DFT results

Calculations on P21/c HfO<sub>2</sub> co-doped with 12.5% Al and 6.25% Ti on the cation sublattice, charge-compensated by vacancies on 3.12% of O sites (stress-free, one quasi-random Hf26Al4Ti2O62 cell) with r2SCAN+rVV10 (remark: not checked against measurements) yield a mean optical permittivity of 4.49. With LDA, we obtain for Er-substituted m-phase Hf<sub>0.5</sub>Zr<sub>0.5</sub>O<sub>2</sub> (P21/c) with an Er cation fraction of 18.8% and a compensating O-vacancy fraction of 4.69% (stress-free, one quasi-random Hf13Zr13Er6O61 cell) (remark: not checked against measurements) a mean optical permittivity of 4.90.